First-principles data

[r²SCAN+rVV10 shifted to the HSE06 gap] YBr2F [P6_3/mmc]: long-wavelength limit of the optical refractive index n∞ = 1.91, optical permittivity ε_opt = 3.63, real refractive index (589 nm) = 1.95, birefringence in the long-wavelength limit = 0.001, birefringence (λ = 589 nm) = 0.002, Abbe's number = 32
[r²SCAN shifted to the HSE06 gap] InB3O6 [C2]: long-wavelength limit of the optical refractive index n∞ = 1.60, optical permittivity ε_opt = 2.57, real refractive index (589 nm) = 1.62, birefringence in the long-wavelength limit = 0.095, birefringence (λ = 589 nm) = 0.099, Abbe's number = 60
[r²SCAN+U shifted to the HSE06 gap] thortveitite-type chromium(II) pyrophosphate: long-wavelength limit of the optical refractive index n∞ = 1.69, optical permittivity ε_opt = 2.85, real refractive index (589 nm) = 1.70, birefringence in the long-wavelength limit = 0.049, birefringence (λ = 589 nm) = 0.051, Abbe's number = 60
[r²SCAN+U shifted to the HSE06 gap] CdInVF6 [C2]: long-wavelength limit of the optical refractive index n∞ = 1.62, optical permittivity ε_opt = 2.63, real refractive index (589 nm) = 1.65, birefringence in the long-wavelength limit = 0.018, birefringence (λ = 589 nm) = 0.020, Abbe's number = 25
[r²SCAN shifted to the HSE06 gap] Cs3ReO5 [Cmcm]: long-wavelength limit of the optical refractive index n∞ = 1.88, optical permittivity ε_opt = 3.53, real refractive index (589 nm) = 1.93, birefringence in the long-wavelength limit = 0.160, birefringence (λ = 589 nm) = 0.194, Abbe's number = 23
[r²SCAN shifted to the HSE06 gap] Aurivillius-phase SrBi2Ta2O9 [Cmc21]: long-wavelength limit of the optical refractive index n∞ = 2.20, optical permittivity ε_opt = 4.85, real refractive index (589 nm) = 2.27, birefringence in the long-wavelength limit = 0.018, birefringence (λ = 589 nm) = 0.020, Abbe's number = 26 [expt.: electronic permittivity = 5.3; SrBi2Ta2O9 (Cmc21): refractive index = 2.25 (film, at 1064 nm)]
[r²SCAN shifted to the HSE06 gap] Ba4MgGe2N6 [Fddd]: long-wavelength limit of the optical refractive index n∞ = 2.33, optical permittivity ε_opt = 5.41, real refractive index (589 nm) = 2.46, birefringence in the long-wavelength limit = 0.044, birefringence (λ = 589 nm) = 0.056, Abbe's number = 12
[r²SCAN+rVV10 shifted to the HSE06 gap] NaYIn2Br6 [R3]: long-wavelength limit of the optical refractive index n∞ = 2.00, optical permittivity ε_opt = 3.99, real refractive index (589 nm) = 2.08, birefringence in the long-wavelength limit = 0.033, birefringence (λ = 589 nm) = 0.038, Abbe's number = 17
[r²SCAN shifted to the HSE06 gap] Rb3Pt2O4 [Cmcm]: long-wavelength limit of the optical refractive index n∞ = 2.58, optical permittivity ε_opt = 6.67, real refractive index (589 nm) = 1.25, birefringence in the long-wavelength limit = 1.512, birefringence (λ = 589 nm) = 2.114, threshold energy for direct absorption of 1 per micrometer = 1.17 eV
[r²SCAN shifted to the HSE06 gap] AgTcO4Br [C2/m]: long-wavelength limit of the optical refractive index n∞ = 2.77, optical permittivity ε_opt = 7.68, birefringence in the long-wavelength limit = 1.691, birefringence (λ = 589 nm) = 2.324, threshold energy for direct absorption of 1 per micrometer = 1.57 eV, theoretical absorption onset energy minus bandgap = 0.14 eV
[r²SCAN+rVV10 shifted to the HSE06 gap] KNaThCl6 [P-31c]: long-wavelength limit of the optical refractive index n∞ = 1.62, optical permittivity ε_opt = 2.63, real refractive index (589 nm) = 1.64, birefringence in the long-wavelength limit = 0.012, birefringence (λ = 589 nm) = 0.013, Abbe's number = 46
[r²SCAN+rVV10 shifted to the HSE06 gap] AgSeO3 [P-1]: long-wavelength limit of the optical refractive index n∞ = 2.50, optical permittivity ε_opt = 6.23, real refractive index (589 nm) = 5.50, birefringence in the long-wavelength limit = 1.074, birefringence (λ = 589 nm) = 5.099, threshold energy for direct absorption of 1 per micrometer = 2.02 eV
[r²SCAN shifted to the HSE06 gap] SnWO4 (stannous tungstate) [P2_1/c]: long-wavelength limit of the optical refractive index n∞ = 2.32, optical permittivity ε_opt = 5.40, real refractive index (589 nm) = 2.46, birefringence in the long-wavelength limit = 0.130, birefringence (λ = 589 nm) = 0.177, Abbe's number = 12
[r²SCAN+rVV10 shifted to the HSE06 gap] Cs3AgSe2 [R-3c]: long-wavelength limit of the optical refractive index n∞ = 1.95, optical permittivity ε_opt = 3.80, real refractive index (589 nm) = 2.05, birefringence in the long-wavelength limit = 0.179, birefringence (λ = 589 nm) = 0.224, Abbe's number = 12
[r²SCAN+U shifted to the HSE06 gap] NaCrAs2O7 [C2]: long-wavelength limit of the optical refractive index n∞ = 1.80, optical permittivity ε_opt = 3.24, real refractive index (589 nm) = 1.83, birefringence in the long-wavelength limit = 0.042, birefringence (λ = 589 nm) = 0.044, Abbe's number = 40
[r²SCAN shifted to the HSE06 gap] Na2PuS3 [C2/m]: long-wavelength limit of the optical refractive index n∞ = 2.39, optical permittivity ε_opt = 5.72, real refractive index (589 nm) = 2.87, birefringence in the long-wavelength limit = 0.305, birefringence (λ = 589 nm) = 0.877, threshold energy for direct absorption of 1 per micrometer = 1.80 eV